Simulation summary

compound	symmetry	case	method	result
Sr2Co2O5	P4/mmm	spins ferromagnetic	PBEsol	computed VBM–CBM gap 0.00 eV
Al3GaSb2As2	#6	-	HSE06@PBE	computed smallest valence-to-conduction band gap at the same k-point 0.999 eV
Mn2Ge2Se3Te	#6	-	rev-vdW-DF2	a-axis length 3.987 angstrom; cell parameter along the b axis 3.948 angstrom; lattice constant c 11.27 angstrom; volumetric mass density 5.797 g cm⁻³; nearest-neighbor distance averaged over all atoms 2.679 angstrom; β angle of the conventional unit cell 90.54 degrees
Rh2P	#62	-	PET-OMat-S (machine-learned potential)	E_form -0.63 eV atom⁻¹
cubic GaN	-	-	GFN1-xTB (tight binding)	relative energy vs. the P63mc polymorph -219.8 meV/atom
V2Mo2SSe7	P3m1	on the lattice of Nb2Mo2SSe7	rev-vdW-DF2	net magnetic moment μ 0.14 μ_B/atom
ScS	#225	on the lattice of LaS	LDA	computed VBM–CBM gap 0.00 eV
SnHfSSe3	#156	+2% biaxial strain in the (0001) plane	r2SCAN+D3(BJ)	computed smallest valence-to-conduction band gap at the same k-point 1.536 eV